DFT results

| crystal | space group | system | functional | result |
|---|---|---|---|---|
| Nb5SnB2 | No. 140 | 119Sn nuclear gamma resonance (NGR) spectrum | DFT-r2SCAN | Sn Mössbauer shift δ (w.r.t. CaSnO3 or SnO2) 1.60 mm/s; electric quadrupole splitting at the tin nucleus -0.38 mm/s; EFG tensor eigenvalue Vzz for Sn 4.62 ×10²¹ V/m²; ηQ(Sn) 0.00 |
| Ag14GaSn | No. 38 | 119Sn nuclear gamma resonance (NGR) spectrum | DFT-r2SCAN | Sn Mössbauer shift δ (w.r.t. CaSnO3 or SnO2) 2.15 mm/s |
| Ag4In3Sn | No. 25 | 119Sn nuclear gamma resonance (NGR) spectrum | DFT-r2SCAN | Sn Mössbauer shift δ (w.r.t. CaSnO3 or SnO2) 2.55 mm/s; electric quadrupole splitting at the tin nucleus -0.53 mm/s; EFG tensor eigenvalue Vzz for Sn 6.33 ×10²¹ V/m²; ηQ(Sn) 0.21 |
| BaAlSn | No. 187 | 119Sn nuclear gamma resonance (NGR) spectrum | DFT-r2SCAN | Sn Mössbauer shift δ (w.r.t. CaSnO3 or SnO2) 1.76 mm/s; electric quadrupole splitting at the tin nucleus 0.39 mm/s; EFG tensor eigenvalue Vzz for Sn -4.67 ×10²¹ V/m²; ηQ(Sn) 0.00 |
| Y2Sc2Sn2O | No. 139 | 119Sn nuclear gamma resonance (NGR) spectrum | DFT-r2SCAN | Sn Mössbauer shift δ (w.r.t. CaSnO3 or SnO2) 1.71 mm/s; electric quadrupole splitting at the tin nucleus 0.00 mm/s; EFG tensor eigenvalue Vzz for Sn -0.01 ×10²¹ V/m²; ηQ(Sn) 0.00 |
| LaTl2Sn | No. 123 | 119Sn nuclear gamma resonance (NGR) spectrum | DFT-r2SCAN | Sn Mössbauer shift δ (w.r.t. CaSnO3 or SnO2) 2.38 mm/s; electric quadrupole splitting at the tin nucleus -1.82 mm/s; EFG tensor eigenvalue Vzz for Sn 22.0 ×10²¹ V/m²; ηQ(Sn) 0.00 |
| CaNi3Sn2 | No. 194 | 119Sn nuclear gamma resonance (NGR) spectrum | DFT-r2SCAN | Sn Mössbauer shift δ (w.r.t. CaSnO3 or SnO2) 1.74 mm/s; electric quadrupole splitting at the tin nucleus -0.35 mm/s; EFG tensor eigenvalue Vzz for Sn 4.23 ×10²¹ V/m²; ηQ(Sn) 0.00 |
| Heusler Co2NbSn | - | 119Sn nuclear gamma resonance (NGR) spectrum | DFT-r2SCAN | Sn Mössbauer shift δ (w.r.t. CaSnO3 or SnO2) 1.10 mm/s; electric quadrupole splitting at the tin nucleus 0.01 mm/s; EFG tensor eigenvalue Vzz for Sn -0.091 ×10²¹ V/m²; ηQ(Sn) 0.12 |
| NaLiSnF6 | P-31c | 119Sn Mössbauer spectrum | DFT-r2SCAN | Sn Mössbauer shift δ (w.r.t. CaSnO3 or SnO2) -0.26 mm/s; electric quadrupole splitting at the tin nucleus -0.31 mm/s; EFG tensor eigenvalue Vzz for Sn 3.77 ×10²¹ V/m²; ηQ(Sn) 0.00 |
| Y5Sn3P | P63/mcm | 119Sn Mössbauer spectrum | DFT-r2SCAN | Sn Mössbauer shift δ (w.r.t. CaSnO3 or SnO2) 1.83 mm/s; electric quadrupole splitting at the tin nucleus -0.94 mm/s; EFG tensor eigenvalue Vzz for Sn 11.3 ×10²¹ V/m²; ηQ(Sn) 0.04 |
| Ca2SnSe3 | No. 71 | 119Sn nuclear gamma resonance (NGR) spectrum | r²SCAN+rVV10 | Sn Mössbauer shift δ (w.r.t. CaSnO3 or SnO2) 3.92 mm/s; electric quadrupole splitting at the tin nucleus 0.45 mm/s; EFG tensor eigenvalue Vzz for Sn -5.47 ×10²¹ V/m²; ηQ(Sn) 0.11 |
| InAl2SnS6 | No. 15 | 119Sn nuclear gamma resonance (NGR) spectrum | DFT-r2SCAN | Sn Mössbauer shift δ (w.r.t. CaSnO3 or SnO2) 2.64 mm/s; electric quadrupole splitting at the tin nucleus 0.24 mm/s; EFG tensor eigenvalue Vzz for Sn -2.87 ×10²¹ V/m²; ηQ(Sn) 0.42 |
| MgNiSn2 | Cmcm | 119Sn Mössbauer spectrum | DFT-r2SCAN | Sn Mössbauer shift δ (w.r.t. CaSnO3 or SnO2) 2.03 mm/s; electric quadrupole splitting at the tin nucleus -0.83 mm/s; EFG tensor eigenvalue Vzz for Sn 10.0 ×10²¹ V/m²; ηQ(Sn) 0.10 |
| Cs2CdSnF6 | No. 123 | 119Sn nuclear gamma resonance (NGR) spectrum | DFT-r2SCAN | Sn Mössbauer shift δ (w.r.t. CaSnO3 or SnO2) 4.44 mm/s; electric quadrupole splitting at the tin nucleus -0.53 mm/s; EFG tensor eigenvalue Vzz for Sn 6.36 ×10²¹ V/m²; ηQ(Sn) 0.00 |
| CrPt6Sn | No. 123 | 119Sn nuclear gamma resonance (NGR) spectrum | DFT-r2SCAN | Sn Mössbauer shift δ (w.r.t. CaSnO3 or SnO2) 1.34 mm/s; electric quadrupole splitting at the tin nucleus -0.07 mm/s; EFG tensor eigenvalue Vzz for Sn 0.88 ×10²¹ V/m²; ηQ(Sn) 0.00 |
| CaMg30SnO32 | P4/mmm | 119Sn Mössbauer spectrum | DFT-r2SCAN | Sn Mössbauer shift δ (w.r.t. CaSnO3 or SnO2) 4.24 mm/s; electric quadrupole splitting at the tin nucleus -0.10 mm/s; EFG tensor eigenvalue Vzz for Sn 1.19 ×10²¹ V/m²; ηQ(Sn) 0.00 |